DFT results

DFT (r2SCAN) gives the (310) surface of Na3SbO3 [I-43m] (ending in Na (out of NaO) over O (out of NaO), Sb, Na (out of NaSb), half a plane of Na2O2, O, Na (out of NaO), Na (out of NaO), O (out of NaO), O (out of NaO) and O, from the bulk band edges) a CBM depth below vacuum of 0.87 eV.
hybrid DFT (HSE06) predicts that a Cd2BeO3(110) slab [Cmc2_1, no. 36] (top layer CdBeO, then O, from the bulk band edges) has a CBM depth below vacuum of 4.30 eV.
r2SCAN+rVV10 predicts that a MgHg2S3(110) slab [Cmc2_1, no. 36] (top layer HgS, then HgS, from the bulk band edges) has a CBM depth below vacuum of 4.40 eV.
DFT (r2SCAN) predicts that an YGaF6(100) slab [Fm-3m, no. 225] (top layer F, then YGaF4, from the bulk band edges) has a CBM depth below vacuum of 3.07 eV.